Simulation summary

Crystal  Case  Functional  Remark  Result
isolated neutral Mo–Lu diatomic system  lowest electronic state found, relative to the separated-atom limit  scalar-relativistic ωB97M-V  not checked against measurements  interaction energy ΔE$_{int}$ at 0.35 Å 10001.1 eV; interaction energy ΔE$_{int}$ at 0.4 Å 6847.2 eV; interaction energy ΔE$_{int}$ at 0.45 Å 4803.3 eV; interaction energy ΔE$_{int}$ at 0.5 Å 3382.6 eV; interaction energy ΔE$_{int}$ at 0.6 Å 1761.9 eV; interaction energy ΔE$_{int}$ at 0.7 Å 994.8 eV
hydrogen interstitial (H_i) in amorphous Ga-Zn oxide with Ga:Zn = 1:1  structure 4, 162 atoms per cell  r2SCAN + transition-state theory  a learned potential made the glass; the activation energy is too high, to judge by measurements  log10 of the defect diffusion coefficient in cm²/s for charge state +1 at 100 °C -16.9; log10 of the defect diffusion coefficient in cm²/s for charge state +1 at 200 °C -13.7; log10 of the defect diffusion coefficient in cm²/s for charge state +1 at 300 °C -11.6; log10 of the defect diffusion coefficient in cm²/s for charge state +1 at 400 °C -10.1
gas-phase reaction AlH3(NHMe2) → AlH3 + HNMe2  -  a collision-limit estimate on ωB97M(2)//PBE0-D3(BJ)  not checked against measurements  maximum possible log10 k∞ at 200 °C, k∞ in s⁻¹ 2.6; maximum possible log10 k∞ at 300 °C, k∞ in s⁻¹ 5.2; maximum possible log10 k∞ at 400 °C, k∞ in s⁻¹ 6.9
cyclo[CH(SiCl$_3$)CHCHCHCH](ads) → cyclo[CH(SiCl$_2$)CHCHCHCH](ads) + Cl(ads) over Si-terminated NbSi$_2$ (10$\bar{1}$2)  -  harmonic transition-state theory on RPBE//rev-vdW-DF2  the surface itself rearranges  lg(k$_{fwd}$/s⁻¹) at 200 °C -4.1; lg(k$_{fwd}$/s⁻¹) at 300 °C -1.0; lg(k$_{fwd}$/s⁻¹) at 400 °C 1.1; log10 k$_b$ (s⁻¹ per site, unit coverages) at 300 °C -2.4; log10 of the reaction probability per gas-surface collision at 300 °C -20.5